formula  system  functional  remark  shortest Cr-Rh distance from the solute [Å]  Bader charge of the Cr solute [e]  Hirshfeld magnetic moment of the Cr solute [μB]  Voronoi volume of the Cr solute [Å³]
Cr at the Rh(111)/α-Al₂O₃(0001) coincidence interface with Al-terminated α-Al₂O₃  most stable site, solute coverage 1 atom per 0.75 nm², 3:1 coincidence cell, 30° rotation, Al₂O₃ strained -2.2% and -2.2%  r2SCAN  an idealized interface, with no sites tried inside the Al2O3; the host has moments that may be an artifact  2.60  1.05  2.37  13.2